SrAu2In2 (I4/mmm)
functional: DFT (r2SCAN)
imaginary part of the interband dielectric function at 0.5 eV: 39
imaginary part of the interband dielectric function at 0.75 eV: 20
imaginary part of the interband dielectric function at 1 eV: 24
imaginary part of the interband dielectric function at 1.25 eV: 23
imaginary part of the interband dielectric function at 1.5 eV: 19
imaginary part of the interband dielectric function at 2 eV: 15

La2Ir4Ge3P (P-4m2, tetragonal)
functional: DFT (r2SCAN)
imaginary part of the interband dielectric function at 3 eV: 13
imaginary part of the interband dielectric function at 5 eV: 11

Ni2AuIn (I-4m2)
functional: DFT (r2SCAN)
imaginary part of the interband dielectric function at 0.5 eV: 47
imaginary part of the interband dielectric function at 0.75 eV: 58
imaginary part of the interband dielectric function at 1 eV: 38
imaginary part of the interband dielectric function at 1.25 eV: 24
imaginary part of the interband dielectric function at 1.5 eV: 19
imaginary part of the interband dielectric function at 2 eV: 14

Ba2Zn2Sn3 (Cmcm)
functional: DFT (r2SCAN)
imaginary part of the interband dielectric function at 3 eV: 12
imaginary part of the interband dielectric function at 5 eV: 5.3

Ti2VAl (P4/mmm, tetragonal)
functional: DFT (r2SCAN)
imaginary part of the interband dielectric function at 3 eV: 18
imaginary part of the interband dielectric function at 5 eV: 6.7

LaMgPdAg (R3m, rhombohedral)
functional: DFT (r2SCAN)
imaginary part of the interband dielectric function at 3 eV: 10
imaginary part of the interband dielectric function at 5 eV: 5.0

Sc6AsSe3S2 (C2/m, monoclinic)
functional: DFT (r2SCAN)
imaginary part of the interband dielectric function at 0.5 eV: 41
imaginary part of the interband dielectric function at 0.75 eV: 12
imaginary part of the interband dielectric function at 1 eV: 13
imaginary part of the interband dielectric function at 1.25 eV: 19
imaginary part of the interband dielectric function at 1.5 eV: 8.6
imaginary part of the interband dielectric function at 2 eV: 4.0

LaAuBi (P63/mmc)
functional: r2SCAN+rVV10
imaginary part of the interband dielectric function at 0.5 eV: 15
imaginary part of the interband dielectric function at 0.75 eV: 15
imaginary part of the interband dielectric function at 1 eV: 21
imaginary part of the interband dielectric function at 1.25 eV: 21
imaginary part of the interband dielectric function at 1.5 eV: 23
imaginary part of the interband dielectric function at 2 eV: 25

TaV2W3 (P4/mmm, tetragonal)
functional: DFT (r2SCAN)
imaginary part of the interband dielectric function at 3 eV: 20
imaginary part of the interband dielectric function at 5 eV: 22

SrCaNiZn (R3m, rhombohedral)
functional: r2SCAN+rVV10
imaginary part of the interband dielectric function at 0.5 eV: 74
imaginary part of the interband dielectric function at 0.75 eV: 31
imaginary part of the interband dielectric function at 1 eV: 15
imaginary part of the interband dielectric function at 1.25 eV: 17
imaginary part of the interband dielectric function at 1.5 eV: 14
imaginary part of the interband dielectric function at 2 eV: 10

CaLa3Al8 (R3m, rhombohedral)
functional: DFT (r2SCAN)
imaginary part of the interband dielectric function at 3 eV: 15
imaginary part of the interband dielectric function at 5 eV: 7.0

ZrNiCu4 (F-43m, cubic)
functional: DFT (r2SCAN)
imaginary part of the interband dielectric function at 0.5 eV: 104
imaginary part of the interband dielectric function at 0.75 eV: 68
imaginary part of the interband dielectric function at 1 eV: 41
imaginary part of the interband dielectric function at 1.25 eV: 13
imaginary part of the interband dielectric function at 1.5 eV: 20
imaginary part of the interband dielectric function at 2 eV: 28